Computed values

| Crystal | Space group | System | Method | Theoretical E_g (direct) [eV] |
|---|---|---|---|---|
| trigonal Ca2CdO3 | P-3m1 | keeping the Ca2MgO3 lattice | DFT (PBEsol) | 3.230 |
| MgCdZn3O5 | Imm2 | - | PBEsol0 | 2.835 |